We ran r2SCAN+rVV10 on C2H6 adsorbed on Si(100)-(2×1), with one NH2 and one H on each dimer, and every NH2 on the same side of the row (coverage 0.85 per nm², intact) and found that its shortest nonbonded C···H distance between adsorbate C and surface H is 2.81 Å, its largest-magnitude change in C-H bond length on adsorption (signed) is 0.003 Å and its largest change in carbon-carbon bond length on adsorption is 0.001 Å.